We ran r²SCAN+rVV10 on Ge- and Ti-codoped o-Hf$_{0.5}$Zr$_{0.5}$O$_2$ (Pca2₁), Ge at 3.12% and Ti at 3.12% of the cation sublattice (stress-free, one quasi-random Hf15Zr15GeTiO64 cell) and found that its effective coordination number of Ge is 5.4, its mean interatomic distance from Ge to its bonded neighbors is 1.919 Å, its effective coordination number of Hf is 6.7, its mean interatomic distance from Hf to its bonded neighbors is 2.126 Å, its effective coordination number of Zr is 6.6 and its mean interatomic distance from Zr to its bonded neighbors is 2.139 Å.
We ran r²SCAN on Ge on Si's site next to a vacancy of Si in fluorite-type CoSi2 (Fm-3m) (in the lowest form on its migration path) (remark: a rival form or path lies close; not checked against measurements) and found that its relaxation volume ΔV$_{rel}$ is -1.8 Å^3.
When interstitial Ag in 4H-SiC (P63mc) (in its lowest form at each charge) is calculated with DD-r²SCAN (remark: not checked against measurements), the lowest eigenvalue of the elastic dipole tensor in charge state +1, with the Fermi level at the VBM (positive for lattice expansion) is 22.5 eV, the middle of the three eigenvalues of the elastic dipole P, charge state q = +1, Fermi level pinned at the VBM, P > 0 for expansion is 29.7 eV and the P$_{max}$(q = +1, E$_F$ = E$_{VBM}$), largest eigenvalue of the elastic dipole tensor (positive = expansion) is 29.7 eV.
When the gas-phase dissociation As(tBu)Cl2⁺ → AsCl2⁺ + tBu is calculated with ωB97M-V//ωB97X-D3(BJ) (remark: not checked against measurements), the ΔE of dissociation at 0 K is 2.28 eV.
When an In atom (neighbours O at 2.11, 2.16, 2.17, 2.18 and 2.21 Å; H at 2.00 Å; nearest metal Ga at 3.06 Å; 1.97 Å from the defect) at an O vacancy holding one H (charge 0; as H on metal; the missing O was bonded to 2 In and 1 Ga; nearest metals Ga at 1.9 Å, In at 2.0 Å, In at 2.3 Å, Ga at 3.3 Å and Zn at 3.4 Å) in In-Ga-Zn oxide (amorphous, 3:2:1 metal atomic ratio) is calculated with LAK on r²SCAN geometries (remark: a learned potential made the glass; it may ionize in a larger cell; this form is never the stable one in HSE06), the spin-up minus spin-down s-electron count in the atomic PAW sphere is 0.007 electrons, the l = 1 projected spin population in the atom's PAW augmentation sphere is 0.012 electrons and the d-orbital spin population in the atom's PAW sphere is 0.004 electrons.
When the reactant complex of the gas-phase protolysis MoOF4 + HN(CH3)2 → MoO(N(CH3)2)F3 + HF (singlet) is calculated with ωB97X-D3(BJ), the H-F bond distance (bond that forms during the reaction) is 2.53 Å and the Mayer bond order of the new H–F bond made by the reaction is 0.00.
When the point defect $\mathrm{Y_{Zn}}$ in inverse spinel Zn$_2$SnO$_4$ (P4$_1$22) (on the 4c site with 4 O neighbours at a mean 1.99 Å) is calculated with r²SCAN with HSE06 band edges + a hydrogenic model with r²SCAN's band mass (remark: the host's gap may be too narrow; this method missed its lab check), the (1+/0) donor level above the valence band is 3.24 eV and the (1+/0) donor level below the conduction band is 0.03 eV.
When rhombohedral LiTaO$_3$ (R3c) (LiNbO3-type structure, in compression along [10-10], other stresses relaxed) is calculated with r²SCAN, the transverse strain along [-12-10] at 12% compressive strain is 1.6 %, the transverse strain along [-12-10] at 14% compressive strain is 1.8 % and the transverse strain along [-12-10] at 16% compressive strain is 2.0 %.
We ran ωB97M-V without VV10//ωB97X-D3(BJ) on gaseous SiH2(OMe2) (name: (dimethyl ether)dihydridosilicon) and found that its dipole moment μ is 4.80 D.
When unsupported single-layer h-BN containing one B monovacancy (V_B) with a single C atom on it is calculated with RPBE-D3(0) on r²SCAN+rVV10 geometries (remark: r2SCAN+rVV10 missed the one such barrier measured; partly strain, at r2SCAN+rVV10's lattice constant), the relative energy ΔE at the permeation TS (vs. free atom) is -13.02 eV.
We ran rev-vdW-DF2 on Rh(CH2CHCH2) adsorbed on Rh(111) precovered with 11.9 O per nm² (1.01 nm² cell) (remark: the layer rearranges into a higher form than its reference, and a lower one may exist) and found that its shortest adsorbate-surface Rh-Rh bond length is 2.49 Å, its length of the longest Rh-C bond within the adsorbed species is 2.18 Å, its length of the longest C-H bond within the adsorbed species is 1.10 Å and its longest C-C bond length in the adsorbate is 1.43 Å.
When Ga on Al's site next to interstitial O in alpha-Al2O3 (R-3c) (charge 0) is calculated with r²SCAN (remark: such values missed their lab check), the initial-state chemical shift of the oxygen 1s binding energy for one atom 2.9 Å from the centre of the defect, referenced to the perfect lattice is -0.10 eV, the initial-state chemical shift of the oxygen 1s binding energy, referenced to the perfect host, for the atom with the 3rd highest value among 3 distinct kinds located 3.0 Å from the centre of the defect is -0.16 eV, the O 1s BE(defective) − BE(pristine), initial state only, single atom, 2nd highest value of 3 kinds of site at 3.0 Å from the defect centre is -0.08 eV, the O 1s binding energy shift from the defect-free crystal in the initial-state approximation, for one atom 3.0 Å from the defect centre (highest value of 3 site types at this distance) is 0.36 eV, the initial-state chemical shift of the oxygen 1s binding energy for one atom 3.1 Å from the centre of the defect, referenced to the perfect lattice is 0.13 eV and the initial-state chemical shift of the oxygen 1s binding energy for one atom 3.5 Å from the centre of the defect, referenced to the perfect lattice is 0.02 eV.
When an ordered monolayer of the phosphonic acid C8H19O3P (R-PO(OH)2 → RPO3H* + ½ H2, R = octyl) on unmodified cobalt (0001) (4.76 molecules per nm², 1 per cell) is calculated with optB88-vdW on rev-vdW-DF2 geometries (remark: not checked against measurements; uncertain by about 0.2 μB), the ΔM$_{spin}$ of the FM slab upon adsorption is 0.0 μB per molecule.
We ran r²SCAN+rVV10 on antipolar o-Hf$_{0.5}$Zr$_{0.5}$O$_2$ (Pbca) with 6.25% La cation substitution compensated by 1.56% vacancies on the O sublattice (clamped to the polar phase's (111) plane at -3% biaxial strain, in its own lowest orientation, one quasi-random Hf15Zr15La2O63 cell) and found that its effective coordination number of O is 3.3 and its mean interatomic distance from O to its bonded neighbors is 2.122 Å.
We ran HSE06//r²SCAN+rVV10 on initially clean monoclinic ZrO$_2$(-111) with 6.8 O per nm² each replaced by 2 Cl (1.33 nm² cell) (remark: a rebuilt layer, which a real surface needn't reach) and found that its vacuum-level shift ΔE$_{vac}$ from the unmodified surface, with the slab-interior potential as reference is 1.60 eV.
We ran PBEsol on r²SCAN geometries on a single interstitial Zn atom in a-MgAl$_2$O$_4$ (charge +2, Fermi level at mid-gap, mean over cells' lowest sites) (remark: not checked against measurements; a learned potential made the glass) and found that its formation energy with μ_Zn = E(bulk Zn) is 0.32 eV and its formation energy with μ_Zn set to the energy of an isolated Zn atom is -1.26 eV.